Q: What does SCAN give for IrRhSn₄ (P4/mmm, tetragonal)?
A: The density of states within about 0.2 eV of the Fermi level is 0.372 states/eV per atom.

Q: What does GGA-PBEsol give for RbNaCdSe2 (I-4m2)?
A: The volume is 28 Å³/atom.

Task: estimate the GGA-PBEsol result for CsK2I3 (P-3m1).
Answer: energy of formation -1.6 eV/atom

Q: What does WC give for Co₂NiCdN (P4/mmm, tetragonal) (on the lattice of Co2NiZnN)?
A: The net moment is 0.3 μB/atom.

Q: What does PET-OMat-S (machine-learned potential) give for MgLaNi4 (F-43m)?
A: The energy of formation is -0.3 eV/atom.

Task: estimate the GGA-PBEsol result for Na3InCl6 (R-3).
Answer: elastic constant C44 11.57 GPa, Poisson's ratio (Hill average) 0.310, longitudinal speed of sound in a polycrystal 3.672 km/s, transverse speed of sound in a polycrystal 1.929 km/s and elastic Debye temperature 219.0 K

Q: What does GGA-PBEsol give for gallium tantalate (Cmmm, orthorhombic) (+3% uniaxial strain along [010], other dimensions held)?
A: The energy relative to the unstrained cell is 7.032 meV/atom and the uniaxial stress, positive in tension is 6.770 GPa.

Q: What does WC give for AuSbSe₂ (R3̄m, rhombohedral) (remark: doubtful: it includes the strain energy of another functional's geometry)?
A: The energy of formation is 0.0 eV/atom.